{"compound": "substrate-free ZrO2 film 5 cation layers thick, cut parallel to the (101) plane of the non-polar Pbcn crystal", "system": "indexed with a = 5.0 Å, b = 5.6 Å, c = 5.2 Å, no adsorbates", "method": "HSE06 on r2SCAN+rVV10 geometries", "remark": "not checked against measurements; the Pbcn crystal isn't quite a minimum; the film left that phase as it relaxed, and what it became depends on the search; the k-mesh can miss a band edge", "ionization potential (IP) at the face with the higher vacuum level [eV]": 7.71, "IE (lower-E_vac face) [eV]": 6.66, "electron affinity (EA) at the higher-vacuum-level face [eV]": 2.84, "EA (lower-vacuum-level face) [eV]": 1.78, "theoretical band gap (counting any surface states) [eV]": 4.88}